Computed values

crystal	symmetry	theory	remark	maximum zone-center phonon frequency (no LO-TO splitting) [1/cm]
NbCo4Mo	#12	MACE-MPA-0 (machine-learned potential)	without LO-TO splitting	213
IrCo2Pt2	#85	MACE-MPA-0 (machine-learned potential)	without LO-TO splitting	214